Simulation summary

compound; space group; system; method; shortest O-Ir distance [Å]; displacement of O off the lattice site [Å]
Ir; Fm-3m; complex of substitutional Ti_Ir with off-centre O_Ir, cell with 108 lattice sites, actual separation 4.29 Å, nominal site separation 4.72 Å, 1 bridging host atom, O 3-fold coordinated to Ir; r2SCAN; 2.00; 1.12